WC predicts that Ga4Sb4P5As3 [Pmm2] has a density of states within about 0.4 eV of the Fermi level of 0.310 states/eV per atom.
MACE-MPA-0 (machine-learned potential) predicts that Li6PO5I [F-43m] has a volume of 12.1 Å³/atom.
DFT (PBEsol) gives In4AlAs5 [Cm] (+1.5% biaxial strain in the (100) plane, other dimensions held) an energy relative to the unstrained cell of 5.010 meV/atom and a mean in-plane stress, positive in tension of 1.938 GPa.
SG4 predicts that RbUO3Cl [P21/m] (+1% uniaxial strain along [100]) has a calculated band gap of 1.86 eV.
DFT (PBEsol) predicts that C3LuSc3 [Cc] has a formation energy of -0.51 eV/atom.
r2SCAN meta-GGA predicts that CoH6KZn [P312] has an elastic Debye temperature of 401.4 K.
sX-LDA gives AsCaIn2 [P4/mmm] a density of states within about 0.2 eV of the Fermi level of 0.354 states/eV per atom and a mean Fermi velocity of 8.892 10⁵ m/s.
SevenNet-l3i5 (machine-learned potential) predicts that Cu2GeSe3TeZn [Cm] (remark: without LO-TO splitting) has a highest zone-center phonon frequency of 235 cm-1.